Calculated properties

compound & symmetry & system & theory & result \\
\hline
Ag₂MgSiSe₃S & Cm & - & an optimally tuned hybrid (PBE-based) & short-range HFX fraction αSR (tuned) 34.7 %; position variance ⟨r²⟩ − ⟨r⟩² of the tuning Wannier function 2.35 Å² \\
CoPt4 & I4/mmm & - & r²SCAN & volumetric mass density 19.18 g cm⁻³; energy relative to competing phases 31 meV atom⁻¹; crystal binding energy relative to isolated atoms 5.57 eV per atom; density of states at the Fermi energy 1.04 per eV per atom \\
Sr₂MnGe₃(PO₄)₆ & P1̄ & compare: mixture & LDA against the same mixture relaxed again & ΔE_LDA vs. competing-phase mixture 30 meV atom⁻¹ \\
K₂Ra₂BaO₄ & Cm & - & HSE06 & calculated energy band gap 2.04 eV \\
Sr3MoO6 & P21/c & (11-1) surface, on: anion & r²SCAN & E_ads(H) on an anion -0.65 eV \\
Sc₂ZrRe₃Os₂(0001) slab & R3̄m & - & r²SCAN & E_surf 2.62 J/m^2 \\
TaNb₈Te & P2₁/c & - & r²SCAN & cell volume per atom 20.2 Å3/atom \\
LiCd2Zn2AlS6 & P1 & P on S's site & r2SCAN+rVV10, against HSE06's band edges & ionisation energy of the defect's deepest level with respect to the closer band edge 1.19 eV; defect acceptor level above the valence band edge 1.19 eV; defect capture barrier Eb (classical) 1.91 eV; acceptor PL peak energy 1.79 eV \\